Within r2SCAN, Li4(OH)3Br (#11) is found to have a magnetization M of 0.00 μB/atom.
Within r²SCAN+U, Na2MoF6 (P-31m) (remark: the magnetic order is undecided) is found to have a magnetization M of 0.22 μB/atom.